Formula  Symmetry  System  Theory  Remark  Result
a-HfO2-coated a-In2O3  -  added N atom (bonded to 2 O at 1.31 to 1.33 Å and 1 Hf at 2.21 Å; 0.6 Å into the amorphous In2O3 from the interface) at an O vacancy with 2 N in place of 2 O beside it (charge +5; spin moment 1 μB; 0.7 Å into the amorphous In2O3 from the interface) in a stack  DFT-HSE06  one small model of the interface; includes a wider rearrangement of the stack; an unsure alignment; atoms move off their sites; the defect has rebonded away from its first site  intrinsic-atomic-orbital (IAO) charge of N (ground state) 0.16 e
gaseous Si(OH)(OtBu)  -  name: (tert-butoxo)(hydroxo)silicon  G0W0@ωB97X-D3(BJ)//ωB97X-D3(BJ)  -  binding energy of occupied level 7 (counted from the highest, with levels of like energy grouped) 14.2 eV; binding energy of occupied level 8 (counted from the highest, with levels of like energy grouped) 14.3 eV; binding energy of occupied level 9 (counted from the highest, with levels of like energy grouped) 14.4 eV; binding energy of occupied level 10 (counted from the highest, with levels of like energy grouped) 15.6 eV; binding energy of occupied level 11 (counted from the highest, with levels of like energy grouped) 16.5 eV; binding energy of occupied level 12 (counted from the highest, with levels of like energy grouped) 18.0 eV
Al(CH3CH(CH2)CH3)2(iPr-amd) adsorbed on Al/Cu-terminated θ-CuAl2(101)  -  iPr-amd: N,N'-diisopropylacetamidinate  r2SCAN+rVV10//rev-vdW-DF2  the same calculation in rev-vdW-DF2 missed its lab check on binding energies  harmonic free energy of adsorption at 10 Pa (200 °C) 0.38 eV; harmonic free energy of adsorption at 10 Pa (300 °C) 0.72 eV; harmonic free energy of adsorption at 10 Pa (400 °C) 1.05 eV
alpha-Al2O3  R-3c  C on O's site next to a vacancy of O, net spin 1 μB at charge +3 and 0 μB at charge +2  DD-r2SCAN  it has rearranged away from the named sites; one charge is never the lowest (negative U)  transition level above valence band (+3/+2) 3.33 eV; transition level below conduction band (+3/+2) 6.82 eV
MoF6 adsorbed on hydroxylated wurtzite ZnO(0001), with 5.6 bridging OH per nm²  -  coverage 0.92 per nm², intact  r2SCAN+rVV10  partly dissociated, with a bond stretched by over 18%; the slab has an unscreened polarization field; a bond of the surface opens  net Bader charge on the adsorbate -0.89 e; vacuum level shift on adsorption 2.51 eV
Ta3B4  Immm  (001) top surface, current along [100], single crystal with fully diffuse surfaces  r2SCAN + a Boltzmann size-effect model  not checked against measurements; its bulk resistivity comes from a calculation that missed its lab check  thin-film resistivity at 295 K (5 nm thick) 13.2 μΩ cm; thin-film resistivity at 295 K (10 nm thick) 10.6 μΩ cm; thin-film resistivity at 295 K (20 nm thick) 9.08 μΩ cm
shorted MIM capacitor with a wurtzite Ga0.67Sc0.33N(0001) dielectric and Cu(111) electrodes  -  8 cation planes thick, ordered alloy with zigzag chains of the rarer cation, fcc Cu strained to fit the film, abrupt single-domain model, planes counted from the interface that the polarization points away from  r2SCAN+rVV10  not checked against measurements  mean cation Bader charge in cation plane 7 1.69 e; mean cation Bader charge in cation plane 8 1.48 e
CH3OH adsorbed on the Mo(321) surface with 2.4 preadsorbed Cp ligands per nm²  -  1.67 nm² cell  rev-vdW-DF2  the layer has a lower arrangement that the search missed  net Bader charge on the adsorbate -0.10 e; work function change on adsorption -0.22 eV; highest harmonic wavenumber of the adsorbate 3032 cm-1